First-principles data

Compound, Symmetry, Case, Theory, Remark, net unpaired spin inside the atomic Voronoi polyhedron [electrons], s-orbital spin population in the atom's PAW sphere [electrons], Spin-up minus spin-down p occupation in the atom's PAW sphere [electrons], d-orbital spin population in the atom's PAW sphere [electrons]
diamond cubic Si, Fd-3m, "interstitial W, charge +1, spin 1/2, about C3v symmetry, nucleus: W with 10 Si at 2.43 to 2.79 Å, part of the defect and with the most spin", HSE06 hybrid DFT, sensitive to the k-mesh, 0.398, 0.025, 0.001, 0.325